At the rev-vdW-DF2 level, surface decomposition of CH$_2$CCH* to CH$_2$CC* + H* on the Al termination of Ni$_2$Al$_3$(10$\bar{1}$1) (remark: not checked against measurements) shows a reaction energy E$_{rxn}$, non-interacting separate adsorbates of 0.50 eV.
According to harmonic transition-state theory on optB88-vdW//rev-vdW-DF2, the reaction CH3CH2OH* → CH3CHOH* + H* on Ru(0001) precovered with 1.9 (MeCp) per nm² (1.59 nm² cell) (remark: the same calculation in rev-vdW-DF2 missed its lab check on clean surfaces' barriers) has a log₁₀ of the forward rate constant k$_f$ (s⁻¹) at 200 °C of 4.1, a log₁₀ of the forward rate constant k$_f$ (s⁻¹) at 300 °C of 5.6, a log₁₀ of the forward rate constant k$_f$ (s⁻¹) at 400 °C of 6.8 and a log10 of the reverse rate coefficient in s⁻¹ per surface site at 300 °C, for unit coverages of the reacting species of 4.7.
At the optB86b-vdW on r²SCAN geometries level, vacancy-mediated migration of zirconium in MoC (space group P$\bar{6}$m2, hexagonal) (Mo-site species + V_Mo pair, chemical-potential range cut off by elemental precipitation or spontaneous vacancies, stability against other compounds not imposed) (remark: the same calculation in r2SCAN missed its lab check; diffusion in real samples may be far faster) shows a Mo-rich activation energy for diffusion via equilibrium vacancies of 8.69 eV and a C-rich activation energy for diffusion via equilibrium vacancies of 8.24 eV.
At the ωB97M-V//ωB97X-D3(BJ) level, the gas-phase protolysis TaCl4I + HI → TaCl3I2 + HCl (remark: this method missed its lab check on transition metals' reaction enthalpies) shows a ΔH of reaction at 298 K of 16.6 kJ/mol, a Gibbs free energy of reaction at 100 °C and 1 bar of 18.0 kJ/mol, a Gibbs free energy of reaction at 200 °C and 1 bar of 18.6 kJ/mol, a Gibbs free energy of reaction at 300 °C and 1 bar of 19.2 kJ/mol and a Gibbs free energy of reaction at 400 °C and 1 bar of 19.8 kJ/mol.
According to DFT (r2SCAN), a Si dangling bond (backed by three Si, a centre of the Pb family) with Sb in place of the Si near the interface of (001) silicon with a Si$_4$O$_5$N$_2$ overlayer (0.9 angstroms inside the silicon from interface 1) (remark: one site in one model; shallow levels aren't counted) has a charge state stable for all Fermi levels in the Si band gap of 0.00 e.
According to r²SCAN ΔSCF on HSE06 geometries, an N atom (bonded to 1 H at 1.02 Å and 2 Si at 1.71 to 1.76 Å; 3.2 Å from the defect's centre; 0.2 Å into the amorphous Si3N4 from the interface) at interstitial H (charge +1; 0.9 Å into the amorphous Si3N4 from the interface) in a stack of Si$_3$N$_4$-on-silicon system with (001) substrate orientation (remark: atoms' shifts narrowly missed their lab check; one small model of the interface; a bond of the stack has broken) has a defect-induced shift in the N 1s binding energy of the same atom of 2.45 eV.
At the PBEsol ΔSCF on r²SCAN+rVV10 geometries level, a surface In atom (bonded to 3 As, and to Cl of the adsorbate; 0.3 Å below the adsorbate-free surface's top heavy atom) beside reacted Cl2 (split into Cl (on In) and Cl (on As)) on bare, unpassivated (110) In$_{0.5}$Ga$_{0.5}$As (adsorption density 0.69 nm⁻²) (remark: its lab check passed, but had no case like this; the alloy is an ordered stand-in; its calibration, in a metal, may not carry over; other products may be lower) shows a BE(In 3d5/2) relative to E$_{vac}$ of the surface prior to adsorption (single-line experimental calibration) of 449.03 eV.
According to r²SCAN+rVV10, polar orthorhombic HfO$_2$ (space group Pca2_1) with 3.12% of the cations replaced by Al and 1.56% of the anions replaced by H (cell relaxed to zero stress, single Hf$_{31}$AlO$_{63}$H SQS, all units switched together via the tetragonal structure) (remark: the tetragonal structure is distorted) has a mean anion displacement relative to the cations of 0.549 Å and an average effective charge carried by an anion during switching of -1.94 e.
According to DFT (r2SCAN), a Ga atom (bonded to 4 O at 1.82 to 1.91 Å) in amorphous gallium zinc oxide with an atomic Ga:Zn ratio of 1:5 (quenched, defect-free, sample ID 5) (remark: such values missed their lab check; a learned potential made the glass) has a nuclear quadrupole coupling constant C_Q of ⁷¹Ga of -16.5 MHz and a quadrupolar asymmetry parameter η$_Q$ of 0.67.
At the RPBE//r²SCAN+rVV10 level, the reaction HCl(g) → Cl(surface) + 1/2 H2(g) on Cl-covered Au(100) at a coverage of 11.9 Cl atoms/nm², starting from the clean surface (lateral cell area of 1.34 nm²) (remark: r2SCAN+rVV10 missed its lab check; a rebuilt layer, which a real surface needn't reach) shows an average ΔE of reaction over the coverage range from zero to the present coverage of 0.43 eV.
According to DFT (r2SCAN), an interfacial In dangling bond backed by two P and one O, with F added, in HfO$_2$ on In-terminated InP(001) (in the InP layer, 1.0 Å from its lower cation-terminated (001) boundary with HfO$_2$ (interface 2)) (remark: one site in one model; the site was built around H, so may be tight; a lower structure may be missing; the passivant doesn't stay bonded at the defect; the defect moves or rebonds away from this site; its depth differs with its charge; not checked against measurements) has an E$_{bind}$(F) (relative to the isolated atom, ε$_F$ at the VBM of InP, positive if exothermic) of 4.26 eV.
According to DFT (r2SCAN), Ga on Ti's site next to a vacancy of O in rutile TiO2 (space group P42/mnm) (charge +1) has an avg. Bader charge (2 O sites, 3.7 Å from defect center) of -1.19 e, a Bader partial charge q on one titanium atom lying 3.7 Å from the defect center of 2.36 e, a Bader partial charge q on one oxygen atom lying 3.8 Å from the defect center of -1.17 e, a Bader partial charge q on one oxygen atom lying 4.3 Å from the defect center of -1.12 e, a Bader partial charge q on one titanium atom lying 4.6 Å from the defect center of 2.36 e and a Bader partial charge q on one oxygen atom lying 4.9 Å from the defect center of -1.15 e.
At the DFT (r2SCAN) level, an O atom (bonded to 1 In and 2 Ga; 2.91 Å from the defect) at an O vacancy (charge +2; the missing O was bonded to 1 Ga and 2 Zn; nearest metals Ga at 2.2 Å, Zn at 2.4 Å, Zn at 2.6 Å, Ga at 3.2 Å and Ga at 3.5 Å) in amorphous In-Ga-Zn oxide (In:Ga:Zn = 1:4:1) (remark: not checked against measurements; a learned potential made the glass; includes a lasting rearrangement of the glass; without the cell's charged background, about 0.2 eV higher per unit of positive charge; with the core hole its sign may differ) shows an O 1s XPS binding energy shift (initial-state approximation) referenced to the mean of all O sites in the defect-free film of 0.36 eV and an initial-state ΔBE(O 1s) vs. the same atom without the defect of 0.26 eV.
At the HSE06 on r²SCAN geometries level, C on an interstitial site at the 90° Lomer dislocation in C (space group Fd$\bar{3}$m, cubic) (Burgers vector 1/2⟨110⟩, line along ⟨110⟩, glide plane (001), core structure: 5/7 ring, one defect per 10.1 Å of line) (remark: not checked against measurements; the crystal between the cell's cores is strongly sheared) shows a lowest-formation-energy charge state in the dislocation core, E$_F$ at midgap of 0.00 e, a stable q (bulk site, E$_F$ − E$_V$ = E$_g$/2) of 0.00 e, a core-site defect level (+1/0) above bulk E$_v$ of 0.61 eV, a core-site defect level (0/-1) above bulk E$_v$ of 3.05 eV, a core-site defect level (-1/-2) above bulk E$_v$ of 3.85 eV and a bulk defect level (+1/0) above E$_v$ of 1.13 eV.
At the transition-state theory on r²SCAN+rVV10 level, the etch step (*Si)3Si(OCH3) + HCl(g) → (*Si)2SiCl(OCH3) + *SiH (HCl breaking the Si-Si back bond) on Si(111) with a single hydrogen atom chemisorbed on each first-layer silicon atom (periodic slab with a lateral area of 1.15 nm²) (remark: this method missed its lab check on barriers) shows a log10 of the rate of passage through the TS in s⁻¹ per free site from the gas-phase reactant at 1 Torr and 25 °C of -21.1, a log10 of the rate of passage through the TS in s⁻¹ per free site from the gas-phase reactant at 1 Torr and 250 °C of -10.8, a log10 of the rate of passage through the TS in s⁻¹ per free site from the gas-phase reactant at 1 Torr and 600 °C of -5.2, a log₁₀ of the surface reaction rate constant k (s⁻¹) from the adsorbed state at 25 °C of -16.7, a log₁₀ of the surface reaction rate constant k (s⁻¹) from the adsorbed state at 250 °C of -4.2 and a log₁₀ of the surface reaction rate constant k (s⁻¹) from the adsorbed state at 600 °C of 2.5.
At the DD-r²SCAN level, a nearest-neighbor Ge$_{Y}$–V$_{Y}$ pair in cubic Y$_2$O$_3$ (global-minimum configuration found for each charge state) (remark: not checked against measurements) shows a V$_{rel}$ (q = -2, E$_F$ = VBM) of 4.3 Å^3, a relaxation volume in charge state -2 with the Fermi level at the conduction band minimum of -5.1 Å^3, a minimum dE_f/dε over defect orientations for biaxial tensile strain in the (001) plane, q = -2, E$_F$ at the VBM of -123 meV/%, a biaxial strain coefficient of the defect formation energy ((001) plane, tensile positive), highest value over all orientations, charge state -2, Fermi energy at the valence-band edge of 17 meV/%, a lowest slope of formation energy vs. tensile strain among defect orientations, uniaxial stress along [110], charge -2, Fermi level at the valence band maximum of -145 meV/% and a maximum strain derivative of the defect formation energy over orientations, uniaxial tension along [110], charge state -2, Fermi level at the VBM of 103 meV/%.
According to hybrid DFT (HSE06), interstitial P in HfO2 (space group Pca21) (remark: the guest may have taken a host atom's site) has a shortest P–Hf bond length, q = -3 of 2.41 Å.
According to r²SCAN+rVV10, the reaction O-H* + VCp2 → O-V(C5H5)* + CpH (first ligand exchange) on SiO$_2$(101) surface (α-cristobalite) bearing 4.9 OH/nm² as single silanols (1.63 nm² slab cell) has a Bader net atomic charge on the reacting O atom, transition state of -1.51 e, a Bader net atomic charge on the reacting H atom, transition state of 0.46 e and a Bader net atomic charge on the reacting V atom, transition state of 1.36 e.
At the ωB97M-V/SMD//B3LYP-D4 level, the aqueous cleavage of the Si-N bond of Si(NH2)2F-N(SiH3)2 (a cluster model of silicon nitride) by H2PO4⁻ (3 further explicit waters, etchant at 1 mol/L, associative path) (remark: this method missed its lab check) shows an electronic energy change from the isolated reactants to intermediate 3 (adduct) of -148.7 kJ/mol, a ΔE$_{elec}$ of hydrogen-transfer TS4 relative to infinitely separated reactants of -110.7 kJ/mol, a relative electronic energy of intermediate 4 (adduct, separated reactants = 0) of -120.9 kJ/mol, an electronic energy of TS5 (Si–N bond cleavage) relative to the separated reactants of -97.7 kJ/mol and an E$_{elec}$(PC) rel. to isolated reactants of -133.7 kJ/mol.
At the optB88-vdW//rev-vdW-DF2 level, adsorbed AlCl3 on dmap-precovered (2.4 nm⁻²) Al/Ni-terminated NiAl(110) (1.64 nm² cell, dmap: 1-dimethylamino-2-propoxide) (remark: the same calculation in rev-vdW-DF2 missed its lab check on clean surfaces; the layer has a lower arrangement that the search missed) shows an adsorption energy (negative values indicate binding) of -2.21 eV.
At the ωB97M-V/SMD//B3LYP-D4 level, the second intermediate in the aqueous cleavage of the Si-O bond of SiF3-OAl(OH)2(H2O) (a cluster model of a silicate of Al) by water (helped by H3PO4) (3 further explicit waters, etchant at 1 mol/L, associative path; at this point: adduct) shows a WBI of the Si–O bond to the leaving group of 0.48, an IAO partial charge of the central Si of 1.95 e and an IAO partial charge of the leaving oxygen atom of -0.86 e.
At the LAK on r²SCAN geometries level, an O atom (bonded to 2 In and 1 Ga; 3.65 Å from the defect) at an O vacancy (charge 0; the missing O was bonded to 1 In and 2 Ga; nearest metals Ga at 1.6 Å, In at 1.9 Å, Ga at 2.4 Å, Zn at 2.8 Å and In at 3.6 Å) in amorphous In-Ga-Zn oxide (In:Ga:Zn = 1:2:1) (remark: such values missed their lab check; a learned potential made the glass) shows a ¹⁷O quadrupolar coupling constant C_Q of 5.15 MHz.
At the r²SCAN+rVV10 level, the reaction O-H* + ZnEt2 → O-ZnEt* + C2H6 (first ligand exchange) on GaN(0001), with OH on three in four of the top Ga atoms and H2O on the rest (1.05 nm² cell) (remark: other bonds change too; the polar slab has an unscreened field) shows a ZPE correction to the reaction energy, separated reactants → separated products of 0.02 eV.
At the r²SCAN on HSE06 geometries level, a nearest-neighbor N$_{P}$–H$_{i}$ pair in zinc blende GaP (space group F$\bar{4}$3m, cubic) (charge 0, spin 1/2, about C3v symmetry, nucleus: P with 4 Ga at 2.36 Å, 4.32 Å from the atom with the most spin, mean of 3 alike) (remark: the isotropic part lacks core polarization) shows an isotropic component of the phosphorus-31 hyperfine tensor of -3.60 MHz and a dipolar ³¹P hyperfine coupling T (A∥ = A$_{iso}$ + 2T) of 0.43 MHz.